Relaxed structures from a DFT study of these cases:
- interstitial C in Nb2N (P-31m)
- a neutral N vacancy in Nb2N (P-31m); the lowest of the inequivalent N sites
- C trapped at a vacancy of N in Nb2N (P-31m); the lowest of the inequivalent N sites
- a neutral Nb vacancy in Nb2N (P-31m)
- C trapped at a vacancy of Nb in Nb2N (P-31m); C next to 5 Nb and 2 N
- C migration by the interstitial mechanism in Nb2N (P-31m); at rest C takes a site of N and pushes that atom out

They can include metastable forms, forms that only their symmetry keeps from distorting, and reference structures, such as a clean host or a free molecule. Many lattices were held, and may come from another functional. Learned potentials proposed many of the starting structures, and made any amorphous part.

A supercell (1 C, 36 N and 72 Nb atoms), relaxed in r2SCAN:
109
Lattice="-10.6757 0 -5.0044 -5.3379 9.2455 5.0044 5.3379 9.2455 -5.0044" pbc="T T T"
Nb -6.23 7.696 -8.777
Nb -3.549 9.222 -8.792
Nb -6.275 10.791 -8.829
N -5.325 6.172 -7.507
N -8.003 7.71 -7.502
Nb -4.442 10.821 -6.291
Nb -7.089 12.304 -6.291
Nb -7.107 6.178 -6.248
Nb -4.444 7.717 -6.245
Nb -7.128 9.249 -6.236
Nb -1.782 9.242 -6.249
N -7.995 4.632 -5.022
N -2.679 4.629 -4.988
N -0.001 9.244 -5.005
N -5.34 9.274 -5.002
N -5.338 12.327 -4.994
N -7.98 13.855 -5.002
N -2.694 13.85 -5.002
Nb -6.216 1.537 -3.756
Nb -8.877 3.037 -3.825
Nb -3.564 3.077 -3.752
Nb -6.219 4.624 -3.773
Nb -0.888 4.623 -3.757
Nb -11.537 4.66 -3.825
Nb -8.881 6.183 -3.787
Nb -3.568 6.175 -3.76
Nb 1.779 6.17 -3.752
Nb -11.568 7.716 -3.756
Nb -6.231 7.716 -3.762
Nb -0.891 7.704 -3.769
Nb 1.771 9.237 -3.755
Nb -8.883 9.25 -3.766
Nb -3.547 9.25 -3.774
Nb -11.564 10.788 -3.769
Nb -0.9 10.794 -3.766
Nb -8.898 12.314 -3.774
Nb 1.755 12.331 -3.787
Nb -11.55 13.87 -3.76
Nb -0.899 13.858 -3.762
Nb -8.883 15.406 -3.762
Nb -3.569 15.416 -3.774
Nb -6.229 16.936 -3.766
Nb -6.215 10.808 -3.716
Nb -3.583 12.326 -3.715
Nb -6.215 13.846 -3.715
C -10.676 3.082 -2.645
N -8.003 1.528 -2.518
N -2.672 1.538 -2.502
N -5.345 3.081 -2.498
N 0 3.081 -2.502
N -10.666 6.173 -2.517
N -5.352 6.169 -2.502
N -0.001 6.168 -2.502
N -13.341 7.698 -2.498
N -8.007 7.707 -2.502
N -2.675 7.713 -2.505
N -13.34 10.784 -2.502
N -8.002 10.777 -2.49
N -2.663 10.794 -2.489
N 2.656 10.79 -2.516
N -10.664 12.328 -2.505
N -0.003 12.325 -2.501
N -5.347 15.409 -2.49
N 0.001 15.393 -2.502
N -8.003 16.948 -2.502
N -2.673 16.939 -2.506
N -5.338 12.327 -2.368
Nb -9.819 4.61 -1.287
Nb -1.783 6.171 -1.255
Nb -12.446 12.326 -1.255
Nb -4.442 1.541 -1.231
Nb -7.115 3.07 -1.232
Nb -1.779 3.082 -1.247
Nb -4.465 4.623 -1.244
Nb 0.89 4.622 -1.246
Nb -12.446 6.17 -1.232
Nb -7.13 6.16 -1.24
Nb -9.782 7.702 -1.245
Nb -4.449 7.698 -1.233
Nb 0.887 7.699 -1.231
Nb -12.458 9.25 -1.231
Nb -7.128 9.229 -1.217
Nb -1.783 9.243 -1.243
Nb -9.785 10.79 -1.243
Nb -4.425 10.78 -1.189
Nb 0.89 10.79 -1.244
Nb -7.133 12.31 -1.189
Nb -1.759 12.325 -1.216
Nb -9.791 13.872 -1.233
Nb -4.454 13.89 -1.189
Nb 0.899 13.858 -1.24
Nb -7.125 15.427 -1.217
Nb -1.773 15.411 -1.233
Nb -4.444 16.947 -1.243
N -2.683 4.628 -0.018
N -10.674 9.245 -0.001
N -5.338 9.232 0.017
N 0 9.247 0
N -2.657 13.873 0.017
Nb -3.564 6.169 1.232
Nb -6.233 7.69 1.244
Nb -8.895 9.243 1.235
Nb -6.228 10.786 1.247
Nb -3.558 12.326 1.247
Nb -3.551 9.242 1.252
Nb -7.122 9.237 3.749
Nb -4.441 7.689 3.76
Nb -4.449 10.786 3.758
N -5.336 9.23 4.987

A supercell (1 C, 36 N and 72 Nb atoms), relaxed in r2SCAN:
109
Lattice="-10.6757 0 -5.0044 -5.3379 9.2455 5.0044 5.3379 9.2455 -5.0044" pbc="T T T"
Nb -6.228 7.713 -8.763
Nb -3.532 9.233 -8.79
Nb -6.248 10.782 -8.715
N -5.338 6.171 -7.506
N -8.009 7.702 -7.498
Nb -1.762 9.234 -6.255
Nb -4.451 10.762 -6.3
Nb -7.136 12.342 -6.3
Nb -7.127 6.161 -6.246
Nb -4.443 7.701 -6.242
Nb -7.146 9.231 -6.223
C -5.338 12.327 -5.123
N -10.668 0.02 -5
N -8.028 4.619 -5
N -2.681 4.629 -5.003
N 0 9.235 -5.003
N -5.345 9.255 -5.008
N -7.995 13.87 -5.008
N -2.674 13.857 -5.008
N -10.676 3.082 -4.892
Nb -6.21 1.535 -3.753
Nb -3.572 3.083 -3.765
Nb -6.235 4.618 -3.759
Nb -0.886 4.636 -3.791
Nb -8.899 6.193 -3.786
Nb -3.564 6.169 -3.764
Nb 1.787 6.174 -3.765
Nb -11.569 7.723 -3.753
Nb -6.235 7.707 -3.763
Nb -0.891 7.696 -3.758
Nb -3.551 9.249 -3.772
Nb 1.765 9.233 -3.752
Nb -8.896 9.261 -3.768
Nb -11.572 10.792 -3.758
Nb -6.201 10.807 -3.751
Nb -0.904 10.779 -3.768
Nb -8.897 12.319 -3.772
Nb -3.59 12.34 -3.751
Nb 1.755 12.31 -3.786
Nb -6.223 13.835 -3.751
Nb -11.558 13.871 -3.764
Nb -0.888 13.861 -3.763
Nb -8.891 15.414 -3.763
Nb -3.565 15.414 -3.772
Nb -6.214 16.942 -3.768
Nb -8.883 3.067 -3.711
Nb -11.559 4.642 -3.711
N -7.975 1.525 -2.501
N -2.666 1.554 -2.501
N -5.335 3.081 -2.493
N -10.678 6.2 -2.501
N -5.345 6.16 -2.502
N 0.01 6.154 -2.501
N -13.346 7.708 -2.493
N -8.007 7.706 -2.508
N -2.673 7.701 -2.502
N -7.998 10.785 -2.5
N -2.672 10.795 -2.5
N 2.639 10.767 -2.501
N -10.677 12.332 -2.502
N -0.002 12.327 -2.508
N -5.344 15.402 -2.5
N -8.006 16.949 -2.507
N -5.338 12.327 -2.395
Nb -1.75 3.079 -1.253
Nb -9.764 4.632 -1.296
Nb 0.872 4.599 -1.253
Nb -9.785 7.725 -1.251
Nb 0.871 10.777 -1.251
Nb -4.433 1.539 -1.229
Nb -7.09 3.064 -1.219
Nb -4.441 4.616 -1.242
Nb -12.453 6.196 -1.219
Nb -7.117 6.17 -1.238
Nb -1.772 6.167 -1.227
Nb -4.444 7.697 -1.237
Nb 0.88 7.692 -1.229
Nb -7.124 9.237 -1.237
Nb -1.783 9.245 -1.246
Nb -12.461 9.26 -1.229
Nb -9.785 10.79 -1.246
Nb -4.433 10.784 -1.211
Nb -12.456 12.319 -1.227
Nb -7.127 12.316 -1.211
Nb -1.769 12.326 -1.237
Nb -9.795 13.868 -1.238
Nb -4.453 13.883 -1.211
Nb 0.884 13.865 -1.238
Nb -7.121 15.419 -1.237
Nb -1.775 15.417 -1.237
Nb -4.446 16.947 -1.246
N -2.655 4.606 0.004
N -5.338 9.232 0.001
N -10.666 9.251 0.002
N -0.01 9.251 0.002
N -2.657 13.875 0.001
Nb -3.551 6.16 1.245
Nb -6.23 7.697 1.24
Nb -8.888 9.249 1.246
Nb -3.554 9.233 1.24
Nb -6.241 10.783 1.214
Nb -3.549 12.318 1.214
N -5.338 12.327 2.408
N -5.331 6.16 2.503
N -8.002 7.703 2.502
N -2.682 10.783 2.504
Nb -4.446 7.714 3.762
Nb -7.124 9.25 3.778
Nb -4.461 10.814 3.752

A supercell (1 C, 36 N and 72 Nb atoms), relaxed in r2SCAN:
109
Lattice="-10.6757 0 -5.0044 -5.3379 9.2455 5.0044 5.3379 9.2455 -5.0044" pbc="T T T"
Nb -6.228 7.696 -8.774
Nb -3.545 9.229 -8.789
Nb -6.251 10.785 -8.818
N -8.005 7.705 -7.506
Nb -4.462 10.816 -6.284
Nb -7.093 12.331 -6.292
Nb -7.109 6.173 -6.249
Nb -4.439 7.708 -6.248
Nb -7.136 9.25 -6.243
Nb -1.785 9.248 -6.244
N -7.997 4.626 -5.019
N -2.677 4.627 -4.989
N 0.003 9.246 -5.001
C -5.337 9.273 -5.004
N -5.336 12.338 -5.004
N -7.978 13.855 -5.001
N -2.697 13.855 -5.007
Nb -6.226 1.543 -3.761
Nb -8.881 3.064 -3.81
Nb -3.564 3.077 -3.752
Nb -11.559 4.649 -3.817
Nb -6.22 4.621 -3.773
Nb -0.887 4.62 -3.757
Nb -8.89 6.182 -3.789
Nb -3.566 6.173 -3.76
Nb 1.781 6.17 -3.751
Nb -11.569 7.707 -3.761
Nb -6.235 7.708 -3.761
Nb -0.886 7.7 -3.771
Nb -8.888 9.248 -3.764
Nb -3.537 9.249 -3.765
Nb 1.782 9.246 -3.758
Nb -11.567 10.785 -3.769
Nb -0.893 10.798 -3.765
Nb -8.898 12.313 -3.772
Nb 1.758 12.33 -3.787
Nb -11.549 13.868 -3.76
Nb -0.899 13.864 -3.764
Nb -8.882 15.405 -3.76
Nb -3.569 15.421 -3.773
Nb -6.229 16.942 -3.764
Nb -6.212 10.816 -3.724
Nb -3.581 12.331 -3.716
Nb -6.21 13.855 -3.715
N -10.682 3.091 -2.635
N -8.005 1.531 -2.514
N -5.345 3.08 -2.499
N -10.668 6.168 -2.516
N -5.347 6.164 -2.5
N 0.001 6.165 -2.502
N -13.341 7.698 -2.499
N -8.015 7.706 -2.5
N -2.669 7.705 -2.502
N -13.342 10.782 -2.502
N -8.006 10.777 -2.49
N -2.658 10.804 -2.487
N 2.66 10.804 -2.516
N -10.667 12.325 -2.505
N 0.001 12.33 -2.502
N -10.666 15.409 -2.504
N -5.345 15.413 -2.488
N 0.001 15.398 -2.502
N -2.671 16.943 -2.505
N -7.997 16.951 -2.503
N -5.33 12.336 -2.368
Nb -9.803 4.611 -1.289
Nb -1.78 6.171 -1.253
Nb -12.448 12.322 -1.252
Nb -4.444 1.54 -1.235
Nb -7.114 3.068 -1.232
Nb -1.779 3.079 -1.246
Nb -4.463 4.623 -1.244
Nb 0.889 4.62 -1.246
Nb -12.444 6.176 -1.231
Nb -7.13 6.16 -1.244
Nb -9.783 7.697 -1.241
Nb -4.446 7.696 -1.234
Nb 0.888 7.701 -1.234
Nb -12.456 9.247 -1.234
Nb -7.128 9.229 -1.22
Nb -1.78 9.246 -1.246
Nb -9.786 10.789 -1.243
Nb -4.422 10.785 -1.19
Nb 0.896 10.799 -1.239
Nb -7.13 12.309 -1.194
Nb -1.755 12.33 -1.217
Nb -9.792 13.866 -1.23
Nb -4.453 13.895 -1.187
Nb 0.9 13.864 -1.24
Nb -7.123 15.427 -1.214
Nb -1.772 15.415 -1.231
Nb -4.443 16.952 -1.243
N -2.68 4.629 -0.017
N -10.675 9.246 0
N -5.337 9.233 0.012
N 0 9.247 -0.002
N -2.656 13.875 0.017
Nb -3.564 6.17 1.232
Nb -6.233 7.692 1.243
Nb -8.894 9.247 1.234
Nb -6.228 10.786 1.246
Nb -3.557 12.325 1.247
Nb -3.553 9.24 1.251
N -8.008 10.782 2.503
N -5.337 12.324 2.503
Nb -4.441 7.692 3.762
Nb -7.121 9.24 3.754
Nb -4.446 10.786 3.759
N -5.336 9.233 4.993

A supercell (1 C, 36 N and 72 Nb atoms), relaxed in r2SCAN:
109
Lattice="-10.6757 0 -5.0044 -5.3379 9.2455 5.0044 5.3379 9.2455 -5.0044" pbc="T T T"
Nb -6.234 7.7 -8.766
Nb -3.534 9.23 -8.794
Nb -6.22 10.775 -8.746
Nb -4.442 7.708 -6.255
Nb -1.765 9.232 -6.26
Nb -4.433 10.776 -6.317
Nb -7.133 12.319 -6.317
Nb -7.117 6.172 -6.247
Nb -7.141 9.241 -6.24
N -5.338 12.327 -5.14
N -8.005 4.623 -5.004
N -2.658 4.609 -4.984
N -0.008 9.24 -5.004
N 5.338 9.244 -5.004
N -5.343 9.262 -5.024
N -7.989 13.865 -5.024
Nb -6.221 1.518 -3.758
Nb -3.574 3.064 -3.768
Nb -6.219 4.619 -3.762
Nb -8.895 6.192 -3.789
Nb -3.552 6.167 -3.753
Nb 1.772 6.187 -3.767
Nb -11.548 7.722 -3.758
Nb -6.228 7.721 -3.767
Nb -3.55 9.246 -3.791
Nb -8.883 9.264 -3.765
Nb 1.757 9.251 -3.758
Nb -6.218 10.809 -3.78
Nb -0.912 10.788 -3.765
Nb -8.899 12.32 -3.791
Nb -3.582 12.324 -3.78
Nb 1.754 12.313 -3.789
Nb -6.213 13.849 -3.78
Nb -11.565 13.861 -3.753
Nb -0.903 13.859 -3.767
Nb -8.882 15.402 -3.767
Nb -3.563 15.415 -3.791
Nb -6.217 16.929 -3.765
Nb -8.889 3.094 -3.742
Nb -11.579 4.622 -3.743
Nb -0.89 4.641 -3.691
Nb -0.894 7.723 -3.748
Nb -11.546 10.781 -3.749
N -7.986 1.522 -2.514
N -2.689 1.523 -2.489
N -5.337 3.08 -2.502
N -10.669 6.19 -2.515
N -5.337 6.171 -2.502
N -0.005 6.19 -2.489
N -13.343 7.705 -2.502
N -7.996 7.716 -2.507
N -2.679 7.716 -2.496
N 2.668 7.705 -2.502
N -13.318 10.778 -2.489
N -7.984 10.799 -2.502
N -2.691 10.799 -2.502
N 2.643 10.778 -2.514
N -10.66 12.33 -2.496
N -5.337 12.327 -2.502
N -0.015 12.33 -2.507
N -10.669 15.405 -2.502
N -5.338 15.384 -2.502
N -0.006 15.405 -2.502
N -8.001 16.935 -2.507
N -2.674 16.935 -2.496
Nb -1.786 3.094 -1.262
Nb -9.785 4.641 -1.313
Nb 0.905 4.622 -1.262
Nb -7.122 6.167 -1.251
Nb -9.781 7.723 -1.256
Nb 0.871 10.781 -1.255
Nb 0.89 13.862 -1.25
Nb -4.454 1.518 -1.245
Nb -7.101 3.064 -1.236
Nb -4.455 4.619 -1.242
Nb -12.447 6.187 -1.236
Nb -1.779 6.193 -1.214
Nb -4.447 7.721 -1.237
Nb 0.873 7.722 -1.245
Nb -7.124 9.246 -1.213
Nb -12.432 9.252 -1.245
Nb -1.792 9.264 -1.239
Nb -9.763 10.788 -1.239
Nb -4.457 10.809 -1.224
Nb -12.429 12.313 -1.214
Nb -7.093 12.325 -1.224
Nb -1.776 12.321 -1.213
Nb -4.463 13.849 -1.224
Nb -9.772 13.859 -1.237
Nb -7.112 15.415 -1.213
Nb -1.794 15.402 -1.237
Nb -4.458 16.929 -1.239
C 0 3.082 0
N -8.018 4.609 -0.02
N -2.67 4.624 0
N -10.666 9.241 0
N -5.331 9.261 0.02
N 0.001 9.256 0
N -2.686 13.866 0.02
N -5.337 12.327 0.136
Nb -3.558 6.171 1.243
Nb -3.534 9.24 1.237
Nb -6.233 7.708 1.251
Nb -8.909 9.232 1.256
Nb -6.242 10.776 1.314
Nb -3.542 12.319 1.314
Nb -4.455 10.774 3.743
Nb -4.441 7.7 3.762
Nb -7.142 9.23 3.79

A supercell (1 C, 36 N and 72 Nb atoms), relaxed in r2SCAN:
109
Lattice="-10.6757 0 -5.0044 -5.3379 9.2455 5.0044 5.3379 9.2455 -5.0044" pbc="T T T"
Nb -6.229 7.699 -8.776
Nb -3.548 9.229 -8.792
Nb -6.253 10.781 -8.821
N -5.325 6.171 -7.506
N -8.002 7.713 -7.502
N -2.669 7.704 -7.506
Nb -4.478 10.799 -6.296
Nb -7.092 12.345 -6.296
Nb -7.108 6.174 -6.249
Nb -4.443 7.711 -6.242
Nb -1.788 9.247 -6.247
Nb -7.133 9.251 -6.237
N -7.996 4.629 -5.022
N -2.681 4.629 -4.987
N -0.001 9.245 -5.004
N -5.339 9.268 -5.004
C -5.339 12.327 -5.005
N -7.987 13.856 -5.005
N -2.689 13.856 -5.004
Nb -6.226 1.542 -3.76
Nb -8.881 3.062 -3.817
Nb -3.568 3.079 -3.75
Nb -11.558 4.646 -3.817
Nb -6.223 4.624 -3.772
Nb -0.89 4.623 -3.756
Nb -8.889 6.181 -3.787
Nb -3.569 6.174 -3.76
Nb 1.781 6.171 -3.75
Nb -11.569 7.705 -3.76
Nb -6.234 7.71 -3.767
Nb -0.89 7.701 -3.771
Nb -8.889 9.247 -3.762
Nb 1.78 9.242 -3.76
Nb -3.545 9.251 -3.771
Nb -11.568 10.786 -3.771
Nb -0.896 10.791 -3.761
Nb -8.9 12.31 -3.772
Nb 1.759 12.325 -3.788
Nb -11.552 13.87 -3.76
Nb -0.893 13.859 -3.766
Nb -8.889 15.41 -3.767
Nb -3.572 15.418 -3.771
Nb -6.23 16.941 -3.762
Nb -6.199 10.799 -3.713
Nb -3.584 12.345 -3.712
Nb -6.231 13.836 -3.712
N -10.676 3.082 -2.65
N -8.008 1.533 -2.516
N -2.674 1.538 -2.502
N -5.349 3.081 -2.497
N -0.001 3.081 -2.502
N -10.669 6.166 -2.516
N -5.352 6.171 -2.502
N -0.001 6.168 -2.502
N -13.34 7.695 -2.497
N -8.008 7.704 -2.502
N -2.675 7.713 -2.507
N -13.341 10.784 -2.502
N -8.006 10.778 -2.488
N -2.663 10.79 -2.488
N 2.662 10.791 -2.516
N -10.666 12.327 -2.507
N -0.001 12.326 -2.502
N -5.346 15.411 -2.488
N -0.001 15.394 -2.502
N -2.675 16.941 -2.507
N -5.338 12.327 -2.354
Nb -9.783 4.591 -1.292
Nb -1.782 6.172 -1.254
Nb -12.447 12.324 -1.254
Nb -4.446 1.541 -1.233
Nb -7.116 3.065 -1.233
Nb -1.78 3.08 -1.248
Nb -4.463 4.625 -1.244
Nb 0.889 4.623 -1.248
Nb -12.443 6.174 -1.233
Nb -7.126 6.165 -1.238
Nb -9.785 7.696 -1.242
Nb -4.449 7.699 -1.233
Nb 0.888 7.702 -1.233
Nb -12.457 9.247 -1.233
Nb -7.129 9.229 -1.217
Nb -1.781 9.242 -1.244
Nb -9.789 10.788 -1.244
Nb -4.424 10.781 -1.187
Nb 0.895 10.791 -1.242
Nb -7.134 12.307 -1.187
Nb -1.76 12.325 -1.217
Nb -9.791 13.87 -1.233
Nb -4.457 13.892 -1.187
Nb 0.892 13.86 -1.238
Nb -7.126 15.427 -1.217
Nb -1.775 15.412 -1.232
Nb -4.446 16.95 -1.244
N -2.681 4.629 -0.017
N -10.676 9.244 0
N -5.338 9.232 0.017
N 0 9.245 0
N -2.658 13.874 0.018
Nb -3.563 6.166 1.233
Nb -6.233 7.691 1.245
Nb -8.895 9.247 1.233
Nb -6.229 10.785 1.249
Nb -3.559 12.326 1.248
Nb -3.553 9.239 1.254
Nb -4.444 7.691 3.76
Nb -7.124 9.239 3.751
Nb -4.448 10.786 3.757
N -5.338 9.232 4.987

A supercell (1 C, 36 N and 72 Nb atoms), relaxed in r2SCAN:
109
Lattice="-10.6757 0 -5.0044 -5.3379 9.2455 5.0044 5.3379 9.2455 -5.0044" pbc="T T T"
Nb -6.231 7.704 -8.774
Nb -3.549 9.242 -8.768
Nb -6.25 10.796 -8.769
N -8.004 7.705 -7.505
N -2.663 7.714 -7.492
N -8.008 10.793 -7.502
Nb -7.108 6.169 -6.257
Nb -4.446 7.703 -6.247
Nb -7.117 9.243 -6.237
Nb -1.78 9.26 -6.223
Nb -4.425 10.803 -6.242
Nb -7.105 12.301 -6.233
N -7.993 4.619 -5.022
N -2.678 4.617 -4.988
N -5.339 9.244 -5.003
N 0.001 9.258 -4.986
N -7.981 13.89 -5.004
Nb -6.22 1.525 -3.758
Nb -8.881 3.044 -3.789
Nb -3.564 3.069 -3.76
Nb -11.54 4.615 -3.819
Nb -6.218 4.62 -3.773
Nb -0.888 4.622 -3.757
Nb -8.876 6.185 -3.817
Nb -3.566 6.166 -3.751
Nb 1.778 6.164 -3.757
Nb -11.589 7.721 -3.811
Nb -6.227 7.703 -3.76
Nb -0.893 7.704 -3.756
Nb -3.559 9.245 -3.769
Nb -8.883 9.27 -3.789
Nb -11.565 10.797 -3.772
Nb -6.229 10.798 -3.765
Nb -0.901 10.802 -3.761
Nb -8.884 12.335 -3.764
Nb -3.571 12.323 -3.774
Nb 1.771 12.327 -3.773
Nb -11.55 13.87 -3.76
Nb -0.898 13.878 -3.762
Nb -8.898 15.427 -3.771
Nb 1.777 9.247 -3.744
Nb -6.213 13.891 -3.72
Nb -3.584 15.415 -3.719
Nb -6.217 16.929 -3.716
N -10.672 6.176 -2.633
N -7.998 1.537 -2.501
C -10.668 3.081 -2.518
N -5.345 3.075 -2.502
N -5.347 6.165 -2.5
N -0.001 6.164 -2.501
N -8.011 7.718 -2.515
N -2.674 7.708 -2.502
N -13.34 10.78 -2.498
N -8.005 10.789 -2.503
N -2.676 10.796 -2.506
N -10.662 12.323 -2.502
N -5.349 12.329 -2.492
N -0.003 12.343 -2.502
N -10.665 15.412 -2.505
N -2.662 16.941 -2.489
N -5.336 15.41 -2.37
Nb -1.779 3.077 -1.251
Nb -9.801 4.655 -1.291
Nb -12.434 6.17 -1.287
Nb -9.795 7.689 -1.286
Nb -1.788 9.251 -1.252
Nb -4.441 1.549 -1.228
Nb -7.123 3.088 -1.239
Nb -4.463 4.624 -1.245
Nb 0.89 4.622 -1.244
Nb -7.113 6.182 -1.232
Nb -1.781 6.167 -1.246
Nb -4.449 7.707 -1.235
Nb 0.889 7.702 -1.244
Nb -12.472 9.245 -1.228
Nb -7.129 9.248 -1.24
Nb -9.784 10.777 -1.241
Nb -4.449 10.789 -1.245
Nb 0.888 10.798 -1.248
Nb -12.445 12.317 -1.245
Nb -7.127 12.311 -1.219
Nb -1.776 12.322 -1.231
Nb -4.455 13.846 -1.189
Nb -9.791 13.868 -1.232
Nb 0.898 13.877 -1.24
Nb -7.131 15.428 -1.188
Nb -1.757 15.408 -1.217
Nb -4.421 16.955 -1.187
N -8.029 4.641 0.002
N -2.683 4.619 -0.017
N -10.681 6.173 0.002
N -10.673 9.215 0.001
N -5.339 9.247 0
N -0.001 9.261 -0.016
N -2.658 13.862 0.017
Nb -3.58 6.167 1.218
Nb -6.234 7.698 1.24
Nb -8.88 9.24 1.233
Nb -3.556 9.25 1.243
Nb -6.226 10.788 1.237
Nb -3.557 12.321 1.254
N -5.337 6.166 2.503
N -2.676 7.701 2.49
N -8.01 10.779 2.501
N -5.337 12.323 2.504
Nb -4.441 7.696 3.764
Nb -7.117 9.245 3.76
Nb -4.451 10.789 3.772
N -5.336 9.243 5.004

A supercell (1 C, 36 N and 72 Nb atoms), relaxed in r2SCAN:
109
Lattice="-10.6757 0 -5.0044 -5.3379 9.2455 5.0044 5.3379 9.2455 -5.0044" pbc="T T T"
Nb -6.233 7.701 -8.761
Nb -3.555 9.23 -8.777
Nb -6.251 10.781 -8.762
N -5.338 6.161 -7.506
C -5.338 12.296 -7.506
Nb -7.117 6.173 -6.233
Nb -4.442 7.701 -6.25
Nb -7.12 9.23 -6.234
Nb -1.775 9.252 -6.245
Nb -4.424 10.781 -6.248
Nb -7.115 12.283 -6.223
N -8.026 4.629 -5.001
N -2.68 4.615 -5.004
N -10.669 9.226 -5
N -5.33 9.239 -5.002
N 0 9.258 -5.003
N -7.987 13.875 -5.006
N -10.671 6.171 -4.894
Nb -6.223 1.529 -3.757
Nb -8.898 3.038 -3.784
Nb -3.562 3.072 -3.766
Nb -6.232 4.627 -3.762
Nb -0.886 4.609 -3.791
Nb -3.571 6.161 -3.766
Nb 1.789 6.172 -3.79
Nb -6.212 7.71 -3.753
Nb -0.905 7.707 -3.791
Nb -3.554 9.242 -3.756
Nb -8.869 9.262 -3.786
Nb 1.776 9.252 -3.761
Nb -11.566 10.78 -3.76
Nb -6.215 10.796 -3.772
Nb -0.899 10.795 -3.767
Nb -8.887 12.328 -3.762
Nb -3.565 12.327 -3.774
Nb 1.778 12.33 -3.762
Nb -11.555 13.868 -3.764
Nb -6.21 13.892 -3.752
Nb -0.894 13.878 -3.757
Nb -8.896 15.419 -3.774
Nb -3.588 15.415 -3.751
Nb -6.215 16.923 -3.75
Nb -11.571 4.619 -3.716
Nb -8.879 6.176 -3.712
Nb -11.582 7.714 -3.711
N -0.001 6.163 -2.597
N -7.999 1.536 -2.507
N -2.671 1.543 -2.502
N -5.341 3.086 -2.503
N 0.01 3.092 -2.5
N -5.336 6.165 -2.497
N -7.977 7.723 -2.501
N -2.666 7.692 -2.502
N 2.656 7.707 -2.501
N -13.347 10.788 -2.494
N -8.004 10.788 -2.508
N -2.666 10.788 -2.501
N 2.662 10.782 -2.495
N -10.675 12.319 -2.501
N -5.347 12.338 -2.503
N 0.004 12.331 -2.5
N -2.671 16.937 -2.501
N -7.993 16.953 -2.501
N -5.336 15.408 -2.405
Nb -9.78 4.619 -1.286
Nb 0.873 4.646 -1.25
Nb -12.472 6.176 -1.29
Nb -1.749 6.169 -1.251
Nb -9.769 7.714 -1.292
Nb 0.877 7.677 -1.252
Nb -4.439 1.55 -1.236
Nb -7.115 3.084 -1.24
Nb -1.772 3.081 -1.228
Nb -4.444 4.632 -1.245
Nb -7.088 6.183 -1.217
Nb -4.435 7.71 -1.233
Nb -1.788 9.24 -1.227
Nb -12.482 9.262 -1.216
Nb -7.103 9.258 -1.249
Nb -9.785 10.78 -1.243
Nb -4.448 10.793 -1.247
Nb 0.886 10.774 -1.245
Nb -12.464 12.328 -1.241
Nb -7.125 12.318 -1.239
Nb -1.775 12.318 -1.237
Nb -9.796 13.868 -1.238
Nb -4.452 13.854 -1.211
Nb 0.894 13.872 -1.241
Nb -7.126 15.418 -1.212
Nb -1.767 15.406 -1.236
Nb -4.433 16.952 -1.212
N -10.681 6.171 -0.108
N -8.011 4.64 0.002
N -2.664 4.64 0
N -10.682 9.226 -0.003
N -5.338 9.256 0.001
N -2.657 13.861 0.002
N -0.007 18.484 0
Nb -3.587 6.183 1.219
Nb -6.241 7.71 1.235
Nb -8.887 9.24 1.229
Nb -6.227 10.793 1.249
Nb -3.551 12.318 1.241
Nb -3.572 9.258 1.251
N -5.34 6.165 2.499
N -2.699 7.723 2.503
Nb -4.464 7.71 3.755
Nb -7.121 9.243 3.759
Nb -4.46 10.796 3.774
